Simulation summary

DFT (r2SCAN) predicts that BaC2O2N2 in #167 has a net moment of 0.00 μB per atom.
DFT (r2SCAN) gives Nb7Ge2C6 in #166 a shear modulus of 130 GPa and a Young's modulus of 329 GPa.
DFT (r2SCAN) predicts that Cu3Al10Se17 in #5 has a shear modulus of 23 GPa and a Young's modulus of 60 GPa.
hybrid DFT (HSE06) predicts that InBH4 in #216 has a computed band gap of 3.81 eV.
DFT (r2SCAN) predicts that Cs4BeGa3Ti3O12(AsO4) in #1 has a density of 4.07 g/cm³, an energy above competing phases of 14 meV/atom and a cohesive energy of 5.24 eV/atom.
G0W0 with spin-orbit coupling predicts that In2Te2S in #44 has a computed band gap of 1.88 eV.
DFT (r2SCAN) gives the (310) surface plane of antiperovskite Co3InN a surface energy of 1.52 J/m².
DFT (r2SCAN) predicts that SnIr8Si13S11 in #1 has a net moment of 0.00 μB per atom.
DFT (r2SCAN) gives the (0001) surface of RbKSn2O3 in R-3m (remark: may be polar) a surface energy of 0.49 J/m².
r2SCAN+rVV10 predicts that Bi3V2Br4 in #2 has an energy of formation of -0.80 eV per atom.
DFT (r2SCAN) predicts that CrNb2AsTe3 in #11 has a shear modulus of 39 GPa and a Young's modulus of 95 GPa.
r2SCAN+rVV10 predicts that Na5InC12(BH4)2 in #156 has a volume of 11.1 Å³ per atom.
DFT (r2SCAN) predicts that Zn3BeAlAsS4 in #4 has a bulk modulus of 78 GPa.
DFT (r2SCAN) gives LaAg3O6 in P21/m a bulk modulus of 91 GPa.
a learned potential, on a structure that the potential relaxed and DFT didn't gives Ni6Pd2Hg2Zn5Al2 in #65 a volume by a learned potential, on a structure that it relaxed and DFT didn't of 13.26 Å³ per atom, a formation energy by a learned potential, on a structure that it relaxed and DFT didn't of -0.406 eV per atom and an energy above rivals by a learned potential, on a structure that it relaxed and DFT didn't of 28 meV per atom.
DFT (r2SCAN) gives ScMn6Sn7 in #160 an energy of formation of -0.06 eV per atom.